First-principles data

| Formula | Symmetry | Case | Method | Remark | Result |
|---|---|---|---|---|---|
| trigonal HfWS2Se2 | P3m1, #156 | P = 2 GPa | optB88-vdW | - | electronic density of states near the Fermi level (within about 0.4 eV) 0.195 states/eV per atom |
| rhombohedral IrAgCd4Ga2 intermetallic | R3m, #160 | - | r²SCAN | doubtful: it includes the strain energy of another functional's geometry | formation enthalpy 0.0 eV per atom |